Calculated properties

Tl3Al [P-6m2], at 0.5 GPa; PBE; volume change: -1.626 %
W2SSe3 [P-3m1], at 1 GPa; PBE+D3(BJ); volume change: -1.781 %